DFT results

According to rev-vdW-DF2, Cs1 S3 Ta1 [P6₃mc] (biaxially strained by +1% in the (0001) plane) has a calculated electronic band gap of 0.49 eV.